DFT results

single Cu adatom on 1 ML pseudomorphic Ta/W(110) by transition-state theory on PBEsol with r2SCAN+rVV10's prefactor (remark: not checked against measurements; the added element's arrangement is assumed) -> per-path rate constant for hopping in the lowest-barrier direction at 25 °C 8.9e+06 s⁻¹, per-path rate constant for hopping in the lowest-barrier direction at 100 °C 9.4e+07 s⁻¹, per-path rate constant for hopping in the lowest-barrier direction at 250 °C 1.4e+09 s⁻¹, per-path rate constant for hopping in the lowest-barrier direction at 400 °C 6.1e+09 s⁻¹
a single Mo adatom on Ru(0001) under 3% of biaxial tension by transition-state theory on PBEsol with r2SCAN+rVV10's prefactor (remark: not checked against measurements) -> per-path rate constant for hopping in the lowest-barrier direction at 25 °C 2400 s⁻¹, per-path rate constant for hopping in the lowest-barrier direction at 100 °C 160000 s⁻¹, per-path rate constant for hopping in the lowest-barrier direction at 250 °C 1.9e+07 s⁻¹, per-path rate constant for hopping in the lowest-barrier direction at 400 °C 2.6e+08 s⁻¹
single adsorbed nickel atom on a pseudomorphic nickel double layer supported on Cu(100) by transition-state theory on RPBE with PBEsol's prefactor (remark: not checked against measurements; the added element's arrangement is assumed) -> per-path rate constant for hopping in the lowest-barrier direction at 25 °C 3.0 s⁻¹, per-path rate constant for hopping in the lowest-barrier direction at 100 °C 810 s⁻¹, per-path rate constant for hopping in the lowest-barrier direction at 250 °C 470000 s⁻¹, per-path rate constant for hopping in the lowest-barrier direction at 400 °C 1.6e+07 s⁻¹
one adsorbed molybdenum atom on the (100) surface of Mo by transition-state theory on RPBE with PBEsol's prefactor (remark: the same calculation in r2SCAN+rVV10 missed its lab check on barriers; probably depends on the cell's size) -> per-path rate constant for hopping in the lowest-barrier direction at 25 °C 3.5e-18 s⁻¹, per-path rate constant for hopping in the lowest-barrier direction at 100 °C 3.7e-12 s⁻¹, per-path rate constant for hopping in the lowest-barrier direction at 250 °C 2.7e-05 s⁻¹, per-path rate constant for hopping in the lowest-barrier direction at 400 °C 0.17 s⁻¹